Calculated properties

At the Boltzmann equation in r²SCAN+rVV10 level, SrLaAgTe3 (Pnma) (temperature: 300) shows a mean lattice thermal conductivity at 300 K by the Boltzmann equation in r2SCAN of 1.05 W/(m K), a lattice thermal conductivity in its worst direction at 300 K by the Boltzmann equation in r2SCAN of 0.73 W/(m K), a ratio of the best direction's lattice thermal conductivity to the worst's at 300 K by the Boltzmann equation in r2SCAN of 2.02, a mean width of the phonons, as a share of their frequency, in r2SCAN with dispersion forces at 300 K of 2.5 % and a share of the lattice thermal conductivity that is tunnelling between modes in r2SCAN with dispersion forces at 300 K of 14 %.